{"compound": "Mn4InCo7Si4", "space_group": "No. 38", "system": "middle pair", "method": "r2SCAN", "shortest In–In distance [Å]": 3.988}
{"compound": "In2B25P27", "space_group": "Imm2", "system": "close pair", "method": "HSE06", "shortest In–In distance [Å]": 3.158}
{"compound": "Ca10InHg5", "space_group": "Cm", "system": "middle pair", "method": "r2SCAN", "shortest In–In distance [Å]": 4.530}